rVV10 gives trigonal VInSbF6 (P3) a C44 of 13.81 GPa, a largest local magnetic moment (spin contribution) of 2.282 μB, a Poisson's ratio (Hill) of 0.297, a longitudinal acoustic velocity (polycrystalline average) of 2.900 km s⁻¹, an aggregate shear-wave velocity V_S of 1.557 km s⁻¹ and an elastic Debye temperature θ_D of 203.1 K.
PET-OMat-S+D3(BJ) (machine-learned potential) predicts that Cu2TeI6 (R-3) has a C44 of 5.70 GPa, a highest Γ-point phonon frequency of the simulation cell of 181.5 cm^-1 and a Poisson's ratio (Hill) of 0.297.
PET-OMat-S (machine-learned potential) predicts that tetragonal MgAl2Te4 (I-4) has a C44 of 23.22 GPa, a Poisson's ratio (Hill) of 0.246, a longitudinal acoustic velocity (polycrystalline average) of 3.344 km s⁻¹, an aggregate shear-wave velocity V_S of 1.940 km s⁻¹ and an elastic Debye temperature θ_D of 198.9 K.
Stillinger-Weber (force field) gives Hg8S3Se5 (R3m) a C44 of 18.57 GPa, a Poisson's ratio (Hill) of 0.340, a longitudinal acoustic velocity (polycrystalline average) of 3.243 km s⁻¹, an aggregate shear-wave velocity V_S of 1.598 km s⁻¹ and an elastic Debye temperature θ_D of 178.2 K.
PET-OMat-S (machine-learned potential) predicts that kesterite Cu2CdGeS4 (I-4) has a C44 of 37.80 GPa, a Poisson's ratio (Hill) of 0.321, a longitudinal acoustic velocity (polycrystalline average) of 4.814 km s⁻¹, an aggregate shear-wave velocity V_S of 2.472 km s⁻¹ and an elastic Debye temperature θ_D of 301.9 K.
PET-OMat-S (machine-learned potential) gives rhombohedral Mg2Cd5STe6 (R3m) a C44 of 11.23 GPa, a Poisson's ratio (Hill) of 0.339, a longitudinal acoustic velocity (polycrystalline average) of 3.302 km s⁻¹, an aggregate shear-wave velocity V_S of 1.629 km s⁻¹ and an elastic Debye temperature θ_D of 167.7 K.
PET-OMAD-S (machine-learned potential) predicts that trigonal NaLiBe2P2 (P-3m1) has a C44 of 23.99 GPa, a Poisson's ratio (Hill) of 0.199, a longitudinal acoustic velocity (polycrystalline average) of 7.255 km s⁻¹, an aggregate shear-wave velocity V_S of 4.447 km s⁻¹ and an elastic Debye temperature θ_D of 590.1 K.
SevenNet-0+D3(BJ) (machine-learned potential) predicts that LuHfSbO6 (P312) has a C44 of 82.24 GPa, a Poisson's ratio (Hill) of 0.295, a longitudinal acoustic velocity (polycrystalline average) of 5.445 km s⁻¹, an aggregate shear-wave velocity V_S of 2.935 km s⁻¹ and an elastic Debye temperature θ_D of 417.3 K.
MACE-MPA-0 (machine-learned potential) predicts that Co3Zn (P4/mmm) has a C44 of 122.5 GPa, a Poisson's ratio (Hill) of 0.288, a longitudinal acoustic velocity (polycrystalline average) of 5.722 km s⁻¹, an aggregate shear-wave velocity V_S of 3.124 km s⁻¹ and an elastic Debye temperature θ_D of 457.4 K.
PET-MAD-S 1.6 (machine-learned potential) predicts that hexagonal Y3Cu2PdIn3 (P-62m) (remark: doubtful: it relaxed to a cell whose proportions differ from the given one's by over 8%) has a C44 of 57.19 GPa, a highest Γ-point phonon frequency of the simulation cell of 169.8 cm^-1, an enthalpy of mixing ΔH_mix from the P-62m end members YCuIn and YPdIn of 10.71 meV atom⁻¹, a Poisson's ratio (Hill) of 0.308, a longitudinal acoustic velocity (polycrystalline average) of 4.040 km s⁻¹ and an aggregate shear-wave velocity V_S of 2.126 km s⁻¹.
MACE-MPA-0 (machine-learned potential) predicts that tetragonal YNi2Ga2C (P4/mmm) has a C44 of 64.68 GPa, a Poisson's ratio (Hill) of 0.288, a longitudinal acoustic velocity (polycrystalline average) of 5.156 km s⁻¹, an aggregate shear-wave velocity V_S of 2.811 km s⁻¹ and an elastic Debye temperature θ_D of 387.1 K.
HSE06 hybrid DFT gives cubic MgPtPdSn (F-43m) a C44 of 69.58 GPa and a Poisson's ratio (Hill) of 0.366.